DFT results

Crystal & Symmetry & Method & Volume per atom [Å3/atom] \\
\hline
orthorhombic barium tetratitanate & #59 & LDA & 11.9 \\